- amorphous In-Ga-Zn oxide (In:Ga:Zn = 10:1:1), O atom (bonded to 4 In; 3.23 Å from the defect) at an O vacancy holding two H (charge 0; as two H on metals; the missing O was bonded to 2 Ga and 1 Zn; nearest metals Ga at 1.6 Å, Ga at 2.1 Å, Zn at 2.1 Å, Ga at 3.2 Å and In at 3.5 Å): LAK on r²SCAN geometries (remark: such values missed their lab check; a learned potential made the glass; includes a lasting rearrangement of the glass) C_Q(¹⁷O) -1.81 MHz
- amorphous mixed oxide of indium, gallium and zinc in the atomic proportions 2:1:1, O atom (bonded to 2 In and 1 Ga; 3.85 Å from the defect) at an O vacancy holding one H (charge -1; as H on metal; the missing O was bonded to 1 In, 1 Ga and 1 Zn; nearest metals Zn at 1.5 Å, Ga at 1.8 Å, In at 2.0 Å, Ga at 2.7 Å and Zn at 3.5 Å): r2SCAN (remark: such values missed their lab check; a learned potential made the glass; the structure isn't a minimum in HSE06; it may ionize in a larger cell; metals trap two of the electrons, and in HSE06 such forms are almost never as stable as charge +1) C_Q(¹⁷O) -5.04 MHz, EFG asymmetry parameter η 0.89
- amorphous In-Ga-Zn oxide (In:Ga:Zn = 3:2:1), O atom (bonded to 2 Ga and 1 Zn; 3.29 Å from the defect) at an O vacancy holding one H (charge -1; as H on metal; the missing O was bonded to 2 In, 1 Ga and 1 Zn; nearest metals Ga at 1.9 Å, Zn at 2.1 Å, In at 2.2 Å, In at 2.4 Å and In at 3.6 Å): r2SCAN (remark: such values missed their lab check; a learned potential made the glass; it may ionize in a larger cell; metals trap two of the electrons, and in HSE06 such forms are almost never as stable as charge +1) C_Q(¹⁷O) 5.58 MHz, EFG asymmetry parameter η 0.12
- a-In-Ga-O (cation ratio In:Ga = 2:1), O atom (bonded to 3 In and 1 Ga; 2.57 Å from the defect) at an O vacancy (charge 0; the missing O was bonded to 2 In and 1 Ga; nearest metals Ga at 1.5 Å, In at 1.9 Å, In at 2.4 Å, In at 3.2 Å and Ga at 3.3 Å): LAK on r²SCAN geometries (remark: such values missed their lab check; a learned potential made the glass; the sign means little, as η is near 1) C_Q(¹⁷O) 1.75 MHz